Simulation summary

formula  space group  case  theory  remark  result
fluorinated rutile GeO2(110), with 5.6 terminal F and 5.6 bridging F per nm², after adsorbing 0.9 HF per nm²  -  1.07 nm² cell  r2SCAN+rVV10  sensitive to the slab's thickness  vacuum level shift relative to the unmodified surface, referenced to the electrostatic potential deep in the slab 0.21 eV
breaking of the Si–O bond by aqueous H₃PO₄ plus H₃O⁺ in a Si(NH₂)₂(OH)-OSiH₃ cluster representing silicon oxynitride  -  microsolvated by 3 additional H2O, c(preassociated etchant) = 1 mol/L, associative path  LC-ωPBE-D3(BJ)/SMD//B3LYP-D4  this method missed its lab check; probably overstates the barrier, as another protonated group would leave first  Gibbs free energy barrier at 25 °C (largest rise from the reactants or any preceding minimum) 48.0 kJ/mol; common logarithm of the transition-state theory (TST) rate per bond per second with 1 molar pre-associated etchant at 25 °C 4.4
HfSSe (Se-Hf-S from the bottom) on ZrS₂ bilayer with the ZrS₂ layer on AbC and the HfSSe layer on BcA sites  -  stacking written from the bottom layer up, anion sites capitalized, lattice mismatch fully accommodated by strain  HSE06 on r2SCAN+rVV10 geometries  not checked against measurements  calculated band gap 1.27 eV
alpha-Al₂O₃  R3̄c, #167  N_O–Y_Al pair, charge +1, atom: N with 1 O at 1.57 Å, 3 Al at 1.89 to 1.94 Å and 1 Y at 2.19 Å, part of the defect  PBEsol ΔSCF on r2SCAN geometries  such values missed their lab check  N 1s core-level binding energy shift relative to substitutional N on the O site in charge state -1 4.45 eV
(Ba, Zr) co-substituted perovskite SrTiO₃ (1 Ba on Sr sites and 1 Zr on Ti sites per 8 formula units)  -  one quasi-random cell, stress-free, space group R3, pseudocubic axes a ≤ b ≤ c  DFT (LDA)  the same calculation in r2SCAN+rVV10 missed its lab check; the cell is polar, so this may be a frozen ferroelectric's response; omits the quantum motion that keeps real SrTiO3 non-polar  ω_soft (E ∥ a) 85 1/cm; frequency of the b-polarised soft phonon 85 1/cm; frequency of the c-polarised soft phonon 85 1/cm; soft-mode fraction of the ionic dielectric constant along a 0.12; relative weight of the soft mode in the phonon part of the permittivity (E ∥ b) 0.12; proportion of the ionic dielectric response along c arising from the soft phonon 0.12
m-ZrO₂  -  Co_Zr defect, charge -2, spin 3/2, about C1 symmetry, nucleus: O with 3 Zr at 2.10 to 2.19 Å and 1 Co at 2.32 Å, 2.32 Å from the atom with the most spin  hybrid DFT (HSE06)  -  oxygen-17 hyperfine interaction tensor eigenvalue closest to zero -6.71 MHz; intermediate-magnitude principal value of the ¹⁷O hyperfine tensor -6.86 MHz; largest-magnitude principal value of the ¹⁷O hyperfine tensor -12.0 MHz; core-polarization contribution to the ¹⁷O isotropic hyperfine coupling constant 0.77 MHz
Mo_Al substitutional defect near the interface of amorphous Al₂O₃ on 1L MoS₂  -  interface 1, depth 2.9 Å into a-Al₂O₃, 4 oxygen neighbors  HSE06+D3(BJ)  one site in one model; not converged with the cell's size; this method missed its lab check  defect effective U parameter centered on charge state +2 1.59 eV
AlN (101̄0) surface, NH₂:Al = 1:1 and H:N = 1:1 in the top layer, NH₂ on Al and H on N  -  reaction N-H* + N-Ga(NH2)2* → (N)2Ga(NH2)* + NH3 (condensation; following N-H* + GaMe3 → N-GaMe2* + CH4 and then N-GaMe2* + NH3 → N-GaMe(NH2)* + CH4 and then N-GaMe(NH2)* + NH3 → N-Ga(NH2)2* + CH4; the grafted Ga is bonded to one N and one NH2 of the surface), 0.93 nm² supercell  r2SCAN+rVV10  not checked against measurements  energy change of reaction, final state = separated products 1.98 eV; ΔE_rxn (separated products, best site found) 1.60 eV; ΔE(ads. products), pre-desorption reaction energy 0.45 eV; ΔE_des of the gaseous product 1.53 eV
a-ZnSnO₃  -  reaction Zn-O + H2O → Zn-OH + H-O of one molecule with one Zn-O bond, one representative bond of length 1.99 Å between the attacked Zn (bound to 4 O) and the departing O (bound to 4 Zn, at 90°, 109° and 113° to the bond)  PBE0-D3(BJ) on r2SCAN+rVV10 geometries  not checked against measurements; a learned potential made the glass; other bonds change too; the search is unsure in glasses with a metal; the energy may include a settling of the glass  reactant complex energy with respect to the isolated molecule and the empty glass -0.27 eV
a-In₂O₃  -  reaction In-O + CH3OH → In-OCH3 + H-O of one molecule with one In-O bond, at one 2.23 Å bond picked for a low transition state, with the attacked In bonded to 5 O, and the leaving O to 4 In at angles of 95°, 109° and 111° to the bond, before the molecule comes  r2SCAN+rVV10  a learned potential made the glass  Bader effective charge of the In being attacked 1.90 e; Bader charge on the leaving O atom -1.26 e
amorphous In-Ga-Zn-O (In:Ga:Zn = 2:1:3)  -  Ga atom (bonded to 5 O; 2.90 Å from the defect) at interstitial H (charge -1; as a hydroxyl; nearest metals Zn at 2.3 Å, In at 2.5 Å, Zn at 2.6 Å, In at 2.8 Å and In at 2.8 Å)  DFT (r2SCAN)  not checked against measurements; a learned potential made the glass; it may ionize in a larger cell; metals trap two of the electrons, and in HSE06 such forms are almost never as stable as charge +1; without the cell's charged background, about 0.2 eV higher per unit of positive charge; with the core hole its sign may differ  initial-state gallium 1s core-electron binding energy minus its mean value in the film without defects 0.16 eV; defect-induced initial-state shift in the Ga 1s binding energy of the same atom 0.09 eV
Au_5/F-TiN(111) (full F layer on the next N sites)  -  lowest-lying isomer found, unreacted with the support  DFT (PBEsol)  the same calculation in r2SCAN+rVV10 missed its lab check; the intact adatom is only metastable; a larger cell may hold a lower, longer shape; rests on an intact structure that is metastable against reacting with the surface; an idealized termination  E_(N−1) + E1 − EN (adsorbed clusters and isolated adatom) 2.33 eV
the reaction CH* → C* + H* on Al/Ru-terminated RuAl(110)  -  -  optB88-vdW//rev-vdW-DF2  not checked against measurements  energy change of the surface reaction, each species adsorbed on its own 0.02 eV
gaseous AcOEt  -  name: ethyl acetate  ωB97M-V//ωB97X-D3(BJ)  the ion is at best metastable  O 2p weight in the excess-electron MO of the fragmented anion 85 %; C 2p weight in the excess-electron MO of the fragmented anion 10 %
O vacancy in amorphous In–Sb–O with a cation ratio In:Sb of 5:1  -  Fermi level at the conduction band minimum (CBM), statistics over 10 possible electron trap sites  hybrid DFT (HSE06)  a learned potential made the glass; not checked against measurements  fraction of sites with thermodynamically stable charge state +2 90 %; fraction of sites with thermodynamically stable charge state 0 10 %
O-transfer step from adsorbed CCHC(O)O to the Pt(111) surface, CCHC(O)O* → CCHCO* + O*  -  -  rev-vdW-DF2  -  C-O separation at the saddle point for the dissociating bond 1.88 Å; magnitude of the TS imaginary frequency with the slab atoms held fixed 305 1/cm; net adsorbate charge at the transition state from Bader analysis -0.78 e; ΔE_ZPE‡ for the forward reaction -0.07 eV